Computed values

r2SCAN gives monoclinic SnSiO4 (P21) (+0.75% shear strain between [001] and [010]) (remark: doubtful) a hole effective mass (harmonic mean over directions) of 5.359 mₑ.

PBE gives rhombohedral In3B2N5 (R3m) a hole effective mass (harmonic mean over directions) of 0.205 mₑ.

PBEsol predicts that monoclinic GaAlAs2 (Cm) (+1.6% uniaxial strain along [100], other dimensions held) has a hole effective mass (harmonic mean over directions) of 0.144 mₑ, a strain energy of 2.452 meV atom⁻¹ and a longitudinal stress in uniaxial tension (+) or compression (−) of 2.160 GPa.

PBE predicts that Ca4P2O (I4/mmm) has a hole effective mass (harmonic mean over directions) of 0.535 mₑ.